Calculations on thermal-mode ALD of Mo5Si3, step 1 MoBr4, step 2 SiH2I2, on the Si-terminated Mo5Si3(110) growth surface (doses: 10 Pa for 2 s then 100 Pa for 10 s, with 5 s purges) with a mean-field microkinetic model on optB88-vdW//rev-vdW-DF2 (worse than guessing on published processes) (remark: this model missed its lab check; growth from the precursor alone may be false; some by-products' volatility is assumed; self-limited growth, off the film's composition; the outcome rests on a by-product's vapour pressure, which is very unsure) yield a net Mo atom uptake per ALD cycle at 400 °C of 3.7 atoms/nm² and a net Si atom uptake per ALD cycle at 400 °C of 7.4 atoms/nm².